Computed values

HSE06 on r2SCAN geometries gives an O atom (neighbours Ga at 1.87 Å (which has 3 O), Ga at 1.87 Å (4 O), Ga at 1.93 Å (4 O); 3.18 Å from the defect) at an O vacancy (charge +1; the missing O was bonded to 2 Ga and 1 Zn; nearest metals Zn at 1.9 Å, Ga at 1.9 Å, Ga at 2.5 Å, Ga at 3.1 Å and Ga at 3.2 Å) in amorphous oxide of Ga and Zn in the atomic ratio 2:1 (remark: a learned potential made the glass; this form is never the stable one in HSE06) a N_s↑ − N_s↓ in the atom's PAW sphere of 0.008 electrons and an atomic p spin population (PAW sphere) of 0.046 electrons.

LAK on r2SCAN geometries predicts that a Zn atom (bonded to 4 O; 3.19 Å from the defect) at an O vacancy (charge +2; the missing O was bonded to 1 In and 2 Zn; nearest metals Zn at 2.2 Å, In at 2.6 Å, Zn at 2.9 Å, Zn at 3.2 Å and In at 3.2 Å) in amorphous In-Ga-Zn oxide (In:Ga:Zn = 3:1:2) (remark: such values missed their lab check; a learned potential made the glass) has a nuclear quadrupole coupling constant C_Q of ⁶⁷Zn of 29.6 MHz.

CCSD(T)//ωB97X-D3(BJ) predicts that the gas-phase dissociative electron attachment e⁻ + Si(NHMe) → Si⁻ + NHMe (remark: not checked against measurements) has a 0 K thermochemical limit for the reaction of 2.75 eV.

HSE06 band edges on the r2SCAN+rVV10 line-up predicts that a metal-ferroelectric-metal stack of (001)-oriented P4mm BaTiO3 and Pt(001) electrodes at zero bias (17-cation-layer film, TiO2 termination, biaxial epitaxial strain of -3%, fcc-Pt strained to the film lattice, abrupt monodomain model) (remark: this method missed its lab check; a band edge is near the Fermi level in r2SCAN+rVV10, so carriers may spill into the film) has an electron injection barrier at the electrode from which the polarization points away of 1.05 eV, a φ_Bn at the interface where P points from the film into the electrode of 0.42 eV, a p-type Schottky barrier with polarisation pointing away from the interface of 2.39 eV and a Schottky barrier for holes Φ_Bp (P toward the contact) of 3.01 eV.

one-shot HSE06 on r2SCAN+rVV10 orbitals and geometries gives a slab model of the orthorhombic Pca21 HfO2 (110) surface (free-standing, 8 cation layers) (polar c axis, 1×2 supercell, clean surfaces) (remark: not checked against measurements; the k-mesh can miss a band edge) a bulk-referenced electron affinity (average of the two surfaces) of 0.73 eV.

r2SCAN meta-GGA gives Si on Ca's site paired with one Ca vacancy in CaSi [Cmcm] (remark: not checked against measurements; uses lower magnetic states in which it wasn't relaxed) a complex binding energy (positive = bound) for Ca vacancy and Si on Ca's site of 0.14 eV.

CCSD(T)//ωB97X-D3(BJ) predicts that the gas-phase dissociation AlMeI2 → AlMeI + I (remark: not checked against measurements) has a BDE at 0 K of 3.51 eV.

rev-vdW-DF2 predicts that the bond-breaking step CH3CH2OH* → CH2CH2OH* + H* on bromine-precovered molybdenum (110), 5.3 Br nm⁻² (lateral cell area: 1.12 nm²) (remark: this method missed its lab check on clean surfaces' barriers; any barrier to entering the layer is left out) has an energy of the activated complex relative to the reactant in the gas phase of 0.22 eV.

B2GP-PLYP-D3(BJ)//ωB97X-D3(BJ) gives the gas-phase dissociation TiF4(NMe3) → TiF4 + NMe3 (remark: not checked against measurements) a BDE at 0 K of 1.04 eV.

ωB97M-V//r2SCAN+rVV10 predicts that the etch step (*N)2(*NH)Si(NH2) + HF(g) → (*N)2SiF(NH2)···*NH2 (HF adding across the Si-N back bond (to *NH)) on β-Si3N4(0001) with 6.0 × 10^14 cm⁻² NH2 and 6.0 × 10^14 cm⁻² NH (A = 1.50 nm² per surface cell) (remark: r2SCAN+rVV10 missed its lab check on barriers; a higher saddle may lie on the way; the saddle covers only part of the step) has a forward activation barrier starting from the adsorbed reactant of 1.29 eV, an energy of the transition state relative to the isolated reactants of 0.61 eV and an energy barrier for the back reaction of 0.29 eV.

DFT (PBEsol) predicts that oxygen at the coincidence-lattice interface between Mo(110) and the Si-terminated (111) face of cubic 3C-SiC (area per solute 0.84 nm², supercell with 6:5 surface cells, rotation angle 19.5°, in-plane strains in SiC of 2.3% and 0.2%) (remark: the same calculation in r2SCAN missed its lab check; an idealized interface, with no sites tried inside the SiC; includes a transfer of charge that parted faces wouldn't have) has a Δ(2γ_int) per solute atom in the Rice-Wang model, solute on the SiC fracture surface (negative = embrittling) of -1.81 eV.

PBE0-D3(BJ) on r2SCAN+rVV10 geometries gives one N2 molecule in organosilicate glass (SiCOH) with one methyl group to each Si (modelled as Si22C22O33H66) (at one cell's lowest site, centred 2.29 Å from the nearest atom of the undisturbed glass, closest contact N to H 2.69 Å) (remark: not checked against measurements; the glass is a bond-switching model) an incorporation energy relative to the isolated gas species (negative if bound) of -0.19 eV.